Calculated properties

- GdCoPbSi2 (space group Fmm2): DFT (PBEsol) a-axis length 6.045 Å, cell length b 6.046 Å, cell parameter along the c axis 10.07 Å, crystallographic density D$_x$ 8.657 g/cc, average nearest-neighbor distance ⟨d$_{NN}$⟩ 2.461 Å, nearest-neighbor distance averaged over Si atoms 2.239 Å
- LaCu$_2$P$_2$(100) surface (space group I4/mmm, no. 139), 11.6 Å thick: DFT (PBEsol) average DOS within approximately ±0.2 eV of the Fermi level 0.330 states/eV per atom